Task: estimate the vdW-DF-cx result for a two-dimensional crystal of ScSbSe3 in P21/m (2 layers).
Answer: ionization energy 5.39 eV